Computed values

Task: estimate the PET-MAD-S 1.6 (machine-learned potential) result for KBrI2 (P63/mmc).
Answer: atomic volume 57 Å³ per atom

Task: estimate the r2SCAN result for CuPtF6 (R-3) (+2% uniaxial strain along [0001]).
Answer: lowest zone-center optical phonon frequency (negative if imaginary) -1112 cm^-1

Task: estimate the HSE06 result for Rb2SrIn (P4/mmm) (on the lattice of Ba2SrIn).
Answer: theoretical band-gap energy 0.0 eV

Q: What does PET-OMat-S (machine-learned potential) give for Sn2GePb5 (Pm) (+1.5% biaxial strain in the (001) plane)?
A: The atomic volume is 40 Å³ per atom.